First-principles data

a free-standing HfO2 slab (parent phase: monoclinic P21/c, orientation: (010), cation layers: 6) (clean surface, 1×2 supercell) was studied in one-shot HSE06 on r2SCAN+rVV10 orbitals and geometries (remark: not checked against measurements; the k-mesh can miss a band edge), where its electron affinity (EA) based on the bulk conduction band edge, averaged over the top and bottom surfaces equals 3.25 eV. Within r2SCAN+rVV10, a free-standing θ-Al2O3(100) slab (C2/m) with 6 cation layers (indexing cell 11.8 × 2.9 × 5.6 Å, biaxial strain: +2%, adsorbates: none) (remark: not checked against measurements; the k-mesh can miss a band edge) is found to have an electron affinity (EA) based on the bulk conduction band edge, averaged over the top and bottom surfaces of 1.62 eV. a polar o-phase (Pca21) ZrO2 (001) film with 6 layers of metal ions and vacuum on both sides (c-axis polarization, per 27 Å² cell: 1 extra NH2⁻ on the positive side, 1 extra H⁺ on the negative side) was studied in r2SCAN+rVV10 (remark: not checked against measurements; sensitive to the arrangement of H; the k-mesh can miss a band edge), where its EA (bulk band edge, positive polar face) equals 1.10 eV and its electron affinity χ of the negatively poled surface, referenced to the bulk conduction band minimum equals 2.44 eV. a polar o-phase (Pca21) Hf0.5Zr0.5O2 (100) film with 6 layers of metal ions and vacuum on both sides (P_s along c, interleaved Hf and Zr atomic layers, double-sided NH3 adsorption, 1 per side per 26 Å² cell) was studied in one-shot HSE06 on r2SCAN+rVV10 orbitals and geometries (remark: not checked against measurements; sensitive to the arrangement of H; the k-mesh can miss a band edge), where its EA (bulk band edge, positive polar face) equals 1.63 eV and its electron affinity χ of the negatively poled surface, referenced to the bulk conduction band minimum equals 1.86 eV. an unsupported (0001) nanosheet of 6 cation layers taken from the wurtzite polymorph of AlN (P6_3mc) (2×2 supercell, 2 F⁻ adsorbed on the positive surface and as many H⁺ on the negative surface per 33 Å² cell) was studied in HSE06 on r2SCAN+rVV10 geometries (remark: not checked against measurements; sensitive to the arrangement of H; the k-mesh can miss a band edge), where its EA (bulk band edge, positive polar face) equals 2.74 eV and its electron affinity χ of the negatively poled surface, referenced to the bulk conduction band minimum equals 2.24 eV. an unsupported 6-cation-layer slab model of the rutile (P42/mnm) TiO2 (101) surface (2×1 cell, with 1 × (O replaced by 2 F) on each face per 50 Å² cell) was studied in one-shot HSE06 on r2SCAN+rVV10 orbitals and geometries (remark: not checked against measurements; one-shot gaps come out too wide in this compound; the k-mesh can miss a band edge), where its electron affinity (EA) based on the bulk conduction band edge, averaged over the top and bottom surfaces equals 4.54 eV. the 4-cation-layer CeO2(110) slab (fluorite, Fm-3m) in vacuum (no adsorbates) was studied in one-shot HSE06 on r2SCAN+rVV10 orbitals and geometries (remark: not checked against measurements; one-shot gaps come out too wide in this compound; the k-mesh can miss a band edge), where its electron affinity (EA) based on the bulk conduction band edge, averaged over the top and bottom surfaces equals 1.64 eV. a freestanding MgO thin film with (110) surfaces and 10 cation layers derived from the Fm-3m rocksalt structure (double-sided adsorption, 2 HCl per side per (2×2) cell of 50 Å²) was studied in r2SCAN+rVV10 (remark: not checked against measurements; sensitive to the arrangement of H; the k-mesh can miss a band edge), where its electron affinity (EA) based on the bulk conduction band edge, averaged over the top and bottom surfaces equals 2.23 eV.